Q: What does hybrid DFT (HSE06) give for Sn2Mg2AsP3 in C2, No. 5?
A: The calculated band gap is 1.92 eV.

Q: What does HSE06+D3 give for GeSe3 in Pbcm?
A: The calculated band gap is 1.38 eV.
In experiments on GeSe3 (amorphous), the optical gap is 2.09 eV (film, PECVD, as-deposited, contains hydrogen, Tauc plot).

Q: What does hybrid DFT (HSE06) give for CaGe2B2O6 in R-3, No. 148?
A: The calculated band gap is 4.66 eV.

Task: estimate the hybrid DFT (HSE06) result for SnAuLa in F-43m, No. 216.
Answer: calculated band gap 0.32 eV

Q: What does hybrid DFT (HSE06) give for Ba2Pb2Ti3O10 in Fmm2?
A: The calculated band gap is 3.61 eV.

Task: estimate the hybrid DFT (HSE06) result for Sr2Te7O16 in C2, No. 5.
Answer: calculated band gap 3.98 eV

Q: What does r2SCAN+rVV10 give for Mo3MgTe4I4 in R3m, No. 160?
A: The calculated band gap is 0.59 eV.

Task: estimate the hybrid DFT (HSE06) result for PdBaO3 in P63/mmc, No. 194.
Answer: calculated band gap 1.63 eV